formula  space group  system  functional  result
15R-SiC  R3m  Ir substituting for Si (site 2 of 5), 1 in 20  DFT (r2SCAN)  lattice constant a 3.096 Å; lattice constant c 37.94 Å; mean distance from the doped site to its 4 nearest neighbours 2.004 Å; change in volume per atom 1.570 %
ordered BaZnGe<sub>0.5</sub>Si<sub>0.5</sub>  P-6m2, no. 187  -  DFT (r2SCAN)  lattice constant a 4.390 Å; lattice constant c 9.794 Å; density 5.141 g/cm³; mean distance to the nearest neighbour 2.861 Å; mean distance from Si to its 3 nearest neighbours 2.535 Å
AuCoO<sub>2</sub>  P6<sub>3</sub>/mmc, no. 194  zinc replacing cobalt, sublattice concentration 1/8  DFT (r2SCAN)  lattice constant a 2.908 Å; lattice constant c 12.10 Å; mean distance from the doped site to its 6 nearest neighbours 2.022 Å; change in volume per atom 1.106 %
cubic ZnTe  -  sulfur replacing tellurium, with 6.25% sulfur  hybrid DFT (HSE06)  lattice constant a 6.099 Å; mean distance from the doped site to its 4 nearest neighbours 2.413 Å; change in volume per atom -2.252 %
Cs<sub>2</sub>ZrI<sub>3</sub>Cl<sub>3</sub>  Fmm2, no. 42  -  hybrid DFT (HSE06)  lattice constant a 11.21 Å; lattice constant b 11.52 Å; lattice constant c 11.67 Å
PbCd<sub>3</sub>Se<sub>2</sub>Te<sub>2</sub>  Cm, no. 8  bismuth replacing tellurium (next to 4 Cd), sublattice concentration 1/8  DFT (r2SCAN)  lattice constant a 16.30 Å; lattice constant b 4.424 Å; lattice constant c 7.739 Å; mean distance from the doped site to its 4 nearest neighbours 2.931 Å; change in volume per atom -0.388 %
SrZn<sub>3</sub>Ga<sub>9</sub>  C2/m, no. 12  silicon replacing gallium (site 1 of 5), with 11.1% silicon  DFT (PBEsol)  lattice constant a 5.120 Å; lattice constant b 14.74 Å; lattice constant c 6.661 Å; mean distance from the doped site to its 6 nearest neighbours 2.667 Å; change in volume per atom -1.507 %
Ta2Nb4CN5  Pmm2  Hf substituting for Ta (next to 6 N), 1 in 8  DFT (r2SCAN)  lattice constant a 2.873 Å; lattice constant b 2.973 Å; lattice constant c 15.42 Å; mean distance from the doped site to its 6 nearest neighbours 2.252 Å; change in volume per atom 0.411 %
Sc<sub>5</sub>Ag<sub>4</sub>Sn  P4/mmm, no. 123  -  DFT (r2SCAN)  lattice constant a 3.428 Å; lattice constant c 17.41 Å; density 6.288 g/cm³; mean distance to the nearest neighbour 2.967 Å; mean distance from Sn to its 8 nearest neighbours 3.085 Å
Cs<sub>2</sub>NbClI<sub>5</sub>  I4mm, no. 107  potassium replacing cesium, with 12.5% potassium  DFT (r2SCAN)  lattice constant a 8.283 Å; lattice constant c 11.13 Å; mean distance from the doped site to its 12 nearest neighbours 4.037 Å; change in volume per atom -0.864 %
CsSr2Nb3O10  P4/mmm  Ta substituting for Nb (6-fold site), 1 in 6  DFT (r2SCAN)  lattice constant a 3.942 Å; lattice constant c 15.43 Å; mean distance from the doped site to its 6 nearest neighbours 1.964 Å; change in volume per atom 0.041 %
MoCr<sub>7</sub>  R-3m, no. 166  -  DFT (r2SCAN)  lattice constant a 8.135 Å; lattice constant c 9.986 Å